Computed values

DFT (PBE) gives PdBe5 (F-43m) (+0.5% biaxial strain parallel to (110)) a density of states within about 0.2 eV of the Fermi level of 0.153 states/eV per atom, an energy relative to the unstrained cell of 0.493 meV/atom and a mean in-plane stress, positive in tension of 1.752 GPa. PET-OMat-S (machine-learned potential) predicts that Pb3Si7 (I-4m2) has a volume of 25.8 Å³ per atom. DFT (PBE) gives wurtzite CuI (P63mc) (+3% uniaxial strain along [0001], other dimensions held) an energy relative to the unstrained cell of 5.200 meV/atom and a uniaxial stress, positive in tension of 2.035 GPa. PBE0@PBE gives Sn3GeSi2N8 (Pm) a computed smallest direct gap of 3.271 eV. DFT (LDA) predicts that Cr3Si4As2 (C222) (on the lattice of V3Si4As2) has a density of states within about 0.2 eV of the Fermi level of 0.739 states/eV per atom, a spin polarisation near the Fermi level of 21.94 % and a largest spin moment on one atom of 0.697 μB. DFT (LDA) gives WMoN2 (P3m1) (+1% biaxial strain in the (0001) plane) a volume of 9.9 Å³ per atom. DFT (PBE) predicts that MgZr2TiBi2 (Immm) has a lattice constant a of 4.170 Å, a lattice constant b of 4.446 Å, a lattice constant c of 14.92 Å, a density of 8.073 g/cm³, a mean distance to the nearest neighbour of 2.992 Å and a shortest distance from Ti to its first shell of neighbours of 3.048 Å. PBE+D3(BJ) gives WPCl (P-6m2) a density of states within about 0.2 eV of the Fermi level of 0.645 states/eV per atom. DFT (r2SCAN) gives Zr3SiO8 (Amm2) a density of 5.465 g/cm³, a mean distance to the nearest neighbour of 1.912 Å, a lattice constant a of 3.641 Å, a lattice constant b of 6.644 Å, a lattice constant c of 10.80 Å and a mean distance from the Si site to its 4 nearest neighbours of 1.820 Å. DFT (PBEsol) predicts that clinoenstatite (MgSiO3) (P21/c) (+1.2% [100] uniaxial strain) has an energy relative to the unstrained cell of 0.856 meV/atom and a uniaxial stress, positive in tension of 2.206 GPa. DFT (PBEsol) gives CdPtLa2Ge2 (P-6m2) (remark: doubtful) a density of states within about 0.2 eV of the Fermi level of 0.419 states/eV per atom. MACE-MPA-0+D3(BJ) (machine-learned potential) gives Sn3ZrS8 (C2/m) (+0.5% [010] uniaxial strain) an energy relative to the unstrained cell of 0.235 meV/atom and a uniaxial stress, positive in tension of 0.653 GPa. DFT (PBE) gives ordered Sn0.75Si0.25C (P-43m) a lattice constant a of 4.902 Å, a density of 6.095 g/cm³, a mean distance to the nearest neighbour of 2.034 Å, a shortest distance from Si to its first shell of neighbours of 1.941 Å and a longest distance from Si to its first shell of neighbours of 1.941 Å. DFT (PBE) predicts that SnHfSi2O8 (I-4m2) has a mean electron mass of 0.41 electron masses. DFT (r2SCAN) gives a sheet of MoSe2 a work function of 4.66 eV. SevenNet-0 (machine-learned potential) predicts that Ga2FeTe4 (P-42m) (remark: not the ground state) has an elastic constant C44 of 14.15 GPa.